DFT results

According to HSE06, the (100) face of monoclinic Mg$_{3}$MnO$_{2}$(BO$_{3}$)$_{2}$ (space group C2/m, monoclinic) (O termination above Mg, O and B, from the bulk band edges) has an ionization potential of 7.62 eV. According to r2SCAN+rVV10 with HSE06 band edges, a silicon vacancy in trigonal ScSiTe$_{3}$ (space group P$\bar{3}$1m, trigonal) (defect formation energy minimized over growth conditions) (remark: further charges may be stable) has a defect formation energy E^f for a mid-gap Fermi level of 1.76 eV. At the r2SCAN+U level, the (100) face of triclinic Fe$_{10}$O$_{11}$ (space group P$\bar{1}$, triclinic) (O termination above Fe and FeO) shows a sphere-integrated magnetisation of the outermost iron atoms of 3.20 μ_B. At the r2SCAN+rVV10 with HSE06 band edges level, nitrogen replacing selenium in triclinic Rb$_{2}$Sb$_{2}$Se$_{3}$S (space group P1, triclinic) (1a site at (0.8, 0.63, 0.46)) (remark: further charges may be stable) shows a charge-state transition level (−1/0) referenced to the VBM of 0.88 eV and a charge-state transition level (−1/0) under the CBM of 1.26 eV. According to r2SCAN, the (100) face of cubic Ti$_{6}$Ru$_{7}$Al$_{16}$ (space group Fm$\bar{3}$m, cubic) (4 Al termination above 4 Al and Ti) has a WF of 3.82 eV. According to r2SCAN+rVV10 with HSE06 band edges, chromium replacing magnesium in rhombohedral MgZnTeSe (space group R3m, rhombohedral) has a luminescence band width at 300 K for capture of a hole by the defect with charge -1 of 0.25 eV. According to r2SCAN, the (101) face of beta-BaZn$_{2}$As$_{2}$ (As termination above Zn) has an E$_{surf}$ of 0.63 J/m2. At the HSE06 level, a configurationally random alloy of Hf$_{x}$Zr$_{1-x}$O$_{2}$ (x = 0.1) (space group Pbca, orthorhombic) shows an E$_{c}$(k ≈ (0.37, 0, 0)) − E$_{VBM}$ of 5.43 eV.